At the r²SCAN+rVV10 level, a single Cu adatom supported on a MoTe<sub>2</sub> monolayer sheet shows a distance to the nearest Te atom (at the easiest hop's saddle) of 2.51 Å, a height above the clean surface's outermost atom (at the easiest hop's saddle) of 1.73 Å, a Bader charge (at the easiest hop's saddle) of 0.12 e and a magnitude of its Hirshfeld spin moment (at the easiest hop's saddle) of 0.30 μB.